| Crystal | Theory | Remark | E$_{TS}$ − E$_{IS}$, with the reactants adsorbed separately as the initial state [eV] |
|---|---|---|---|
| elementary step W(CH$_3$)$_6$* + H* → W(CH$_3$)$_5$* + CH$_4$* on W(110) | r2SCAN+rVV10//rev-vdW-DF2 | the same calculation in rev-vdW-DF2 missed its lab check; the path may rise further; a lower path, on which other bonds change too, may exist; only an estimate, as no saddle converged; further bonds break past the saddle | 0.31 |
| reaction Ti(CH3)2Cp2* + H* → Ti(CH3)2(Cp)* + CpH* on Si-terminated TiSi(210) (axes b < c < a) | optB88-vdW//rev-vdW-DF2 | the same calculation in rev-vdW-DF2 missed its lab check; the path may rise further; only an estimate, as no saddle converged | 1.35 |